Simulation summary

Task: estimate the ωB97M-V//ωB97X-D3(BJ) result for gaseous IrFCl (name: chlorofluoroiridium).
Answer: Ir 5d share of the orbital emptied by vertical ionization 48 %, Ir 6s share of the orbital emptied by vertical ionization 46 % and root-mean-square radius of the orbital emptied by vertical ionization 1.4 Å

Task: estimate the TASK result for interstitial H near the interface of nitrided SiO2 on the polar faces of 4H-SiC (1.1 Å into the amorphous SiO2 from interface 1, the Si face, (0001), of 4H-SiC against nitrided SiO2, bonded to 1 C at charge +2, bonded to 1 Si at charge -1) (remark: one site in one model; shallow levels aren't counted).
Answer: stable charge with the Fermi level at the VBM of 4H-SiC 1 e and stable charge with the Fermi level at the CBM of 4H-SiC -1 e

Task: estimate the r²SCAN+rVV10 result for the reaction Te (adatom) + Ge (top layer) → Te (top layer) + Ge (adatom) (incorporation of an adatom) on clean Si(001)-2×1, with its top layer of Ge (computational cell spanning 2.36 nm^2).
Answer: Hirshfeld charge of the Te atom (as an adatom) -0.04 e

Task: estimate the optB88-vdW//rev-vdW-DF2 result for H* on Rh(111) at an acac* precoverage of 1.9 nm⁻² (1.57 nm² cell, acac: acetylacetonate) (remark: the same calculation in rev-vdW-DF2 missed its lab check on clean surfaces; the clean surface's cell may differ in width).
Answer: change in adsorption energy from the clean surface (positive if weaker) 0.10 eV